Calculated properties

When a C substitutional on O adjacent to a Ti substitutional on Hf in HfO2 [Pca21] (charge -1, spin 1/2, on the O site with 3 Hf at a mean 2.10 Å, about C1 symmetry, nucleus: O with 2 Hf at 2.02 to 2.12 Å and 1 Ti at 2.10 Å, 2.66 Å from the atom with the most spin) is calculated with r²SCAN on HSE06 geometries (remark: this charge is never the stable one; the electron may be partly the host's own; in a test radical the isotropic part was over 25% off the all-electron value), the isotropic hyperfine parameter a for ¹⁷O is -12.4 MHz and the ¹⁷O anisotropic HFCC A_aniso (A∥ = A_iso + 2A_aniso) is -6.54 MHz. We ran PBEsol on r²SCAN geometries on Li_W in a-W39Si23N38 (mean over sites) (remark: not checked against measurements; a learned potential made the glass; some hops differ from the host atom's; sites were chosen for an easy hop of the host's atom) and found that its impurity–vacancy binding energy with a neighboring V_W (positive values mean attraction) is -0.18 eV and its activation energy offset from tungsten self-diffusion by vacancy hopping (migration energy difference minus vacancy binding energy) is -1.18 eV. We ran r²SCAN on r²SCAN+rVV10 geometries on a C atom (in CHO2; bonded to H and 2 O) of the adsorbed product of the step OH* + HCOOH → O2CH* + H2O on hydroxylated cubic bixbyite In2O3(111) (3.4 bridging OH/nm²) (coverage 0.56 per nm²) (remark: the product may have lower forms; less sure, as electrons probably drifted into a level that the hole pulls down) and found that its Bader charge on C in the core-hole state, including the charge of the hole is 0.49 e and its Bader electrons gained by the adsorbate upon core-hole creation (overestimates the charge transfer) is 0.34. When the gas-phase dissociation SiBr(OMe)3 → SiBr(OMe)2 + OCH3 is calculated with CCSD(T)//ωB97X-D3(BJ) (remark: not checked against measurements), the 0 K bond dissociation energy is 5.29 eV. We ran CCSD(T)//ωB97X-D3(BJ) on the gas-phase ion-pair formation e⁻ + NiCp(OH) → Ni(OH)⁺ + Cp⁻ + e⁻ (remark: not checked against measurements) and found that its thermochemical reaction threshold ΔE(0 K) is 10.46 eV. When a freestanding (001)-oriented antipolar Pbca Hf0.5Zr0.5O2 thin film with a thickness of 6 cation layers (indexed on a 10.0 × 5.2 × 5.1 Å cell, Hf and Zr in alternate planes, at -1.5% biaxial strain, bare) is calculated with one-shot HSE06 on r²SCAN+rVV10 orbitals and geometries (remark: not checked against measurements; it may have no barrier to the lower form; only metastable), the surface energy per unit area (mean of both faces, relative to the equally strained crystal) is 1.70 J/m^2 and the energy relative to the unstrained bulk monoclinic (P21/c) phase is 528.2 meV per cation. When an In atom (with a share of the trapped electrons; neighbours O at 2.16, 2.20 and 2.28 Å; nearest metal Ga at 2.83 Å; 2.54 Å from the defect) at interstitial H (charge -1; as a hydroxyl; nearest metals Ga at 2.4 Å, Ga at 2.5 Å, In at 2.5 Å, Ga at 3.3 Å and Ga at 3.5 Å) in non-crystalline In–Ga–Zn oxide with [In]:[Ga]:[Zn] = 1:4:1 is calculated with DFT (r2SCAN) (remark: not checked against measurements; a learned potential made the glass; the structure isn't a minimum in HSE06; metals trap two of the electrons, and in HSE06 such forms are almost never as stable as charge +1; includes a lasting rearrangement of the glass; without the cell's charged background, about 0.2 eV higher per unit of positive charge; with the core hole its sign may differ), the initial-state In 1s core-level binding energy shift relative to the In average in the defect-free film is 0.06 eV and the initial-state ΔBE(In 1s) vs. the same atom without the defect is -0.53 eV. We ran DFT (LDA) on layered hexagonal (held flat) AlN with Zn on 16.7% of the cation sites and Si on 16.7% of the cation sites (clamped to the wurtzite phase's (0001) plane at +1% biaxial strain, one quasi-random Al32Zn8Si8N48 cell) (remark: not checked against measurements) and found that its a lattice parameter is 3.110 Å and its c lattice parameter is 4.438 Å. When the reactant complex of the gas-phase reaction MoH2Cp2 + Si(OH)(CH3)(OSiH3)2 → MoH(OSi(CH3)(OSiH3)2)Cp2 + H2 (singlet; second reactant: a molecular model of a silanol beside a methyl; surface modeled: a low-k organosilicate) is calculated with PW6B95-D3(BJ)//ωB97X-D3(BJ) (remark: not checked against measurements), the ΔH_298 with respect to the isolated reactants is -53.9 kJ/mol. We ran DFT (LDA) on polar orthorhombic (Pca21) ZrO2 with Y on 6.25% of the cation sites and Mo on 3.12% of the cation sites (stress-free, one quasi-random Zr29Y2MoO64 cell) (remark: not checked against measurements) and found that its calculated band-gap energy (counting any defect levels) is 1.92 eV. When the reaction SiH4* + F* → SiH3* + HF* on Si-terminated tetragonal WSi2(112) precovered with 16.9 F per nm² (1.24 nm² cell) is calculated with r²SCAN+rVV10//rev-vdW-DF2 (remark: not checked against measurements; the surface itself rearranges; the layer rearranges into a lower form than its reference; the layer rearranges into a higher form than its reference, and a lower one may exist; the layer has a lower arrangement that the search missed; may include a further rebuilding of the surface), the reaction energy relative to isolated adsorbed species, without coadsorbate interactions is 1.19 eV. We ran DFT (PBEsol) on NiAl [Pm-3m] (in shear on (110) along [1-10], other stresses relaxed) (remark: not checked against measurements; in r2SCAN an instability sets in before the peak) and found that its γ_eng at τ_peak is 54.2 %. When a Mg substitutional on Al in InAlP2 [P-4m2] (with the pure elements as reservoirs) is calculated with hybrid DFT (HSE06) (remark: not checked against measurements), the formation energy (EF = Eg/2) is 0.38 eV, the favored charge state for the Fermi level at the gap center is -1 e, the formation energy in the 0 charge state with the Fermi level at the valence band maximum is 1.35 eV and the formation energy in the -1 charge state with the Fermi level at the valence band maximum is 1.51 eV. We ran HSE06 ΔSCF on r²SCAN+rVV10 geometries on a surface Si atom (bonded to 3 C, and to Br of the adsorbate; level with the adsorbate-free surface's top heavy atom) beside reacted HBr (split into Br (on Si) and H (on C)) on bare (11-20) face of 4H-SiC (coverage 0.93 per nm²) (remark: its lab check passed, but had no case like this; other products may be lower) and found that its Si 2p3/2 BE (vs. E_vac of the adsorbate-free surface, one-point calibration to experiment) is 105.59 eV and its silicon 2p3/2 core-electron binding energy shift (ΔCEBE) from the same level in the substrate is 0.03 eV. We ran hybrid DFT (HSE06) on Ge on Al's site next to Ti on Al's site in wurtzite AlN [P63mc] (in its lowest form at each charge) (remark: the pair may not be bound; not checked against measurements) and found that its lowest of the three principal elastic dipole components, charge +2, Fermi level pinned to the VBM (positive = lattice dilation) is -1.3 eV, its elastic dipole P_mid (intermediate eigenvalue, positive for outward expansion of the crystal), charge +2, EF = VBM is -0.3 eV and its highest elastic dipole principal value for the defect with charge +2, Fermi level at the top of the valence band (expansion positive) is 14.5 eV. When Cr in an interstitial position in c-BN (neutral) is calculated with DFT (PBEsol) (remark: from a small supercell, whose images affect the defect strongly), the 6th shortest Cr–N interatomic distance is 1.98 Å. We ran PBEsol on HSE06 geometries on a La substitutional on Zr adjacent to a La substitutional on Zr in monoclinic ZrO2 [P21/c] (charge -1, spin 1/2, about C1 symmetry) (remark: this charge is never the stable one) and found that its summed spin population Σρ(La) is 0.01 electrons, its summed spin population Σρ(O) is 1.02 electrons and its summed spin population Σρ(Zr) is -0.03 electrons. We ran HSE06 ΔSCF on r²SCAN geometries on an O atom (of a hydroxyl; neighbours Zn at 1.94 Å (which has 4 O), Zn at 2.03 Å (4 O), Zn at 2.26 Å (4 O); H at 0.983 Å; 0.98 Å from the defect) at interstitial H (charge +1; as a hydroxyl; nearest metals Zn at 2.2 Å, Zn at 2.4 Å, Zn at 2.4 Å, Zn at 2.7 Å and In at 2.7 Å) in amorphous indium zinc oxide with an atomic In:Zn ratio of 1:5 (remark: a learned potential made the glass; includes a lasting rearrangement of the glass; without the cell's charged background, about 0.2 eV higher per unit of positive charge) and found that its ΔEB(O 1s) with respect to the pristine-film O average is 1.58 eV. When interstitial F in HfB2 [P6/mmm] (most stable site, F next to 3 Hf and 8 B, F taken from HF with release of H2) is calculated with DFT (r2SCAN) (remark: not checked against measurements), the energy of solution ΔE_sol (ZPE not included) is 5.91 eV and the ZPE-corrected solution energy is 5.89 eV. When a Ga atom (bonded to 4 O; 3.19 Å from the defect) at interstitial H (charge -1; as H on metal; nearest metals In at 1.8 Å, In at 2.0 Å, Ga at 3.2 Å, Zn at 3.3 Å and Ga at 3.5 Å) in amorphous In-Ga-Zn oxide (In:Ga:Zn = 3:1:1) is calculated with HSE06 on r²SCAN geometries (remark: such values missed their lab check; a learned potential made the glass; usually not the lowest form at this charge), the gallium-71 quadrupolar coupling C_Q is 16.3 MHz. We ran RPBE on r²SCAN geometries on an extra In atom in amorphous Ta40W35Si25 (relaxed from the largest voids, mean over sites) (remark: the same calculation in r2SCAN missed its lab check; a learned potential made the glass; some hops end in hardly any well; single hops understate the barrier to diffusion) and found that its energy barrier of the most facile single hop is 1.45 eV. We ran harmonic transition-state theory on RPBE//rev-vdW-DF2 on the reaction MoO2F2* → MoOF2* + O* on Mo(110) precovered with 10.7 F per nm² (1.12 nm² cell) (remark: the layer has a lower arrangement that the search missed; the layer rearranges into a higher form than its reference, and a lower one may exist; only an estimate, as no saddle converged; may be too fast, as any rise to the separated fragments isn't counted) and found that its log10 γ (reaction probability per gas-phase collision with the surface, no blocking by the layer, 300 °C) is 0.0. When RuAl (CsCl prototype), Σ5 (210)[001] symmetric tilt GB, W on Ru site (one solute atom per 1.19 nm²) is calculated with RPBE (remark: not checked against measurements), the min E_seg vs. substitutional solute in bulk RuAl (E_seg < 0: segregation favored) is -1.75 eV. When the reaction Si2H6* + F* → SiH3SiH2* + HF* on Ru/Si-terminated CsCl-type RuSi(110) precovered with 12.3 F per nm² (0.97 nm² cell) is calculated with optB88-vdW//rev-vdW-DF2 (remark: the same calculation in rev-vdW-DF2 missed its lab check on clean surfaces' barriers; the surface itself rearranges; the layer rearranges into a lower form than its reference; a pose with a barely broken bond is lower; an adsorbate has partly split; an adsorbed state may be short-lived; the layer has a lower arrangement that the search missed; may include a further rebuilding of the surface; only an estimate, as no saddle converged), the reverse activation energy relative to the separately adsorbed products is 0.99 eV. When an O atom (bonded to 2 In and 1 Ga; to 3 In and 1 Ga without the defect; 2.89 Å from the defect) at an O vacancy (charge +2; the missing O was bonded to 2 In and 1 Ga; nearest metals In at 2.0 Å, In at 2.1 Å, Ga at 2.4 Å, In at 2.9 Å and Ga at 3.4 Å) in amorphous In-Ga oxide (In:Ga = 2:1) is calculated with DFT (r2SCAN) (remark: not checked against measurements; a learned potential made the glass; includes a lasting rearrangement of the glass; without the cell's charged background, about 0.2 eV higher per unit of positive charge; with the core hole its sign may differ), the initial-state O 1s core-level binding energy shift relative to the O average in the defect-free film is 0.41 eV and the initial-state ΔBE(O 1s) vs. the same atom without the defect is 0.26 eV. When a C substitutional on La in hexagonal La2O3 (net spin 1 μB at charge 0 and 0 μB at charge -1, in a metastable form at charge 0) is calculated with r²SCAN + one-dimensional multiphonon theory with HSE06 coupling (remark: it has rearranged away from the named sites; one charge is never the lowest (negative U); one vibration describes it poorly; the host also self-traps holes; from an extrapolated curve; other routes probably dominate; such values missed their lab check badly, and real capture can be far faster), the σp (direct multiphonon, 300 K, q = -1) is 7e-16 cm². When the etch step (*O)3Si(NH2) + HF(g) + HF(g) → (*O)2SiF(NH2) + *OH + HF(g) (HF breaking the Si-O back bond, with a second HF as the proton's relay) on α-cristobalite SiO2(101) with 4.9 NH2 per nm² (1.63 nm² cell) is calculated with r²SCAN+rVV10 (remark: this method missed its lab check on barriers; a better way to the gas may need less; a higher saddle may lie on the way; the surface is metastable, as it has a lower form), the overall activation barrier including desorption (largest uphill energy difference from any state to a later one) is 1.88 eV. When the gas-phase dissociation LaCl3(NMe3) → LaCl3 + NMe3 is calculated with r²SCAN-D4//ωB97X-D3(BJ) (remark: not checked against measurements), the 0 K bond dissociation energy is 1.44 eV. When the homogeneous gas reaction in which RuF5 and GeH4 swap ligands to yield RuHF4 and GeH3F is calculated with r²SCAN-D4//ωB97X-D3(BJ) (remark: not checked against measurements), the transition-state enthalpy relative to the free reactants at 298 K for the quartet pathway is -40.0 kJ/mol. When an In atom (bonded to 5 O; 2.33 Å from the defect) at an O vacancy (charge +2; the missing O was bonded to 2 In and 1 Zn; nearest metals Zn at 2.3 Å, In at 2.3 Å, In at 2.8 Å, In at 3.1 Å and In at 3.2 Å) in non-crystalline In–Ga–Zn oxide with [In]:[Ga]:[Zn] = 2:1:3 is calculated with HSE06 on r²SCAN geometries (remark: such values missed their lab check, which had only other elements; a learned potential made the glass; the sign means little, as η is near 1), the quadrupole coupling constant C_Q of ¹¹⁵In is -208 MHz. We ran DD-PBE0 on interstitial H in amorphous Sn-Zn oxide (Sn:Zn = 1:2) (18 sampled sites that can trap electrons, Fermi level at the conduction band minimum) (remark: a learned potential made the glass; not checked against measurements) and found that its fraction of sites where charge state +1 has the lowest formation energy is 83 % and its fraction of sites where charge state -1 has the lowest formation energy is 17 %. We ran r²SCAN+rVV10//rev-vdW-DF2 on the reaction Rh(EtCp)(cod)* → Rh(EtCp)* + cod* on Rh(111) precovered with 7.6 O per nm² (1.57 nm² cell, cod: 1,5-cyclooctadiene) (remark: the same calculation in rev-vdW-DF2 missed its lab check on clean surfaces' barriers; includes a transfer of charge that depends on the cell, and is probably overstated; the layer has a lower arrangement that the search missed; the search may have missed a lower arrangement of the layer; the path may rise further; only an estimate, as no saddle converged; the slab's lower magnetic state isn't used) and found that its transition-state energy relative to the adsorbed reactant is 1.34 eV.